DFT results

Calculations on Li2CuSbS4 (Pc) (biaxial ε∥ = +2%, (001) plane) with TASK yield a theoretical band gap of 1.44 eV.
Calculations on Cu2HgSiSeTe3 (Cm) (biaxial ε∥ = +3%, (100) plane) with HSE03 yield a theoretical band gap of 0.40 eV.
With HSE, we obtain for Pb3SnS4 (C2/c) (-1.5% uniaxial strain along [001]) a theoretical band gap of 0.36 eV.
With HSE, we obtain for Na2CdBr4 (Cmmm) (-1.5% [001] uniaxial strain) a theoretical band gap of 4.38 eV.
With HSE, we obtain for hexagonal WC (P-6m2) (biaxial ε∥ = -0.75%, (11-20) plane) a theoretical band gap of 0.00 eV. Measurements on unstrained WC (P-6m2) find a band gap of 0 eV (a metal, no gap).
With HSE, we obtain for Mn5Fe (Cm) (-0.8% biaxial strain in the (100) plane) a theoretical band gap of 0.00 eV.
Calculations on ZnCdHg3S2Te3 (Pm) (biaxial ε∥ = -0.5%, (001) plane) with HSE yield a theoretical band gap of 0.00 eV.
Calculations on HfCo2P2 (I4/mmm) with HSE yield a theoretical band gap of 0.00 eV.
Calculations on Bi2SSe2 (C2/m) with GW (G₀W₀@r²SCAN) yield a theoretical band gap of 0.91 eV.
With GGA-PBEsol, we obtain for SrAu5Zn (I-4m2) (at 10 GPa) a theoretical band gap of 0.00 eV.
With HSE, we obtain for ZrTiFe2Ir2Ga2 (I222) a theoretical band gap of 0.58 eV.
Calculations on C4H5Br3O3 (P-1) (under 6 GPa) with N12-SX yield a theoretical band gap of 4.48 eV.
With HSE, we obtain for SnSi2O6 (C222) (C222 order with 33% unlike pairs) a theoretical band gap of 4.57 eV.
Calculations on Re4Fe2CoNi3 (P4mm) with GGA-PBEsol yield a theoretical band gap of 0.00 eV.
Calculations on AgCu5 (P-62m) with WC yield a theoretical band gap of 0.00 eV.
Calculations on V2NiAl2B2 (Cmmm) (biaxial ε∥ = -3%, (001) plane) with r²SCAN yield a theoretical band gap of 0.00 eV.